Computed values

formula & method & remark & result \\
\hline
monoclinic NbSb₂ (001)/orthorhombic Mo₂C (111) & r2SCAN+rVV10 & - & work of separation 3.51 J/m²; shortest distance across 2.26 Å; contact potential -0.40 eV \\
zircon-type HfSiO₄ (110)/cubic TaN (100) & r2SCAN+rVV10 & this method missed its lab check & electronic permittivity of the film along the normal 3.67 \\
crystalline Zr₃TiN₄–a-HfO₂ interface, with 7 O/nm² at the interface & r2SCAN meta-GGA & a learned potential made the glass & work function of the parted electrode 5.013 eV \\
cubic Dy₂O₃ (110)/orthorhombic Sr₂SnS₄ (100) & r2SCAN+rVV10 & - & work of separation 0.93 J/m²; shortest distance across 2.31 Å; interface dipole 0.06 eV \\
Pnma Sb2S3(100) on P213 FeSi(110) & r2SCAN+rVV10 with HSE06 band edges & - & valence offset (film less substrate) -0.70 eV; conduction offset (film less substrate) -0.37 eV \\
Ba (110) deposited on B-terminated ScB₂ (0001) & r2SCAN+rVV10 & - & work of separation 2.99 J/m²; work of adhesion (at most twice the metal's surface energy) 0.80 J/m²; contact angle 0 degrees; spacing 2.29 Å \\
Pm-3m ScPt3(111) on R3m MoS2(0001) & r2SCAN+rVV10 with HSE06 band edges & this method failed a lab check: a barrier's change between two metals on one substrate & electron barrier 0.51 eV; hole barrier 0.90 eV \\
largely disordered Zr₃Pt–a-Al₂O₃ interface & r2SCAN meta-GGA & a learned potential made the glass; this method failed its lab check & effective work function 3.745 eV \\